DFT results

## amorphous InGaZnO4 generated with a cooling rate of 3 K/ps, O atom (of a hydroxyl; neighbours In at 2.22 Å (which has 6 O), In at 2.25 Å (6 O), Zn at 2.32 Å (5 O); H at 0.976 Å; 0.98 Å from the defect) at interstitial H (charge +1; as a hydroxyl; nearest metals Zn at 2.3 Å, In at 2.7 Å, In at 2.7 Å, In at 2.8 Å and Zn at 3.0 Å)
HSE06 on r²SCAN geometries results
remark: such values missed their lab check; a learned potential made the glass
¹⁷O quadrupole coupling C_Q (eQV_zz/h): -5.54 MHz
η_Q: 0.27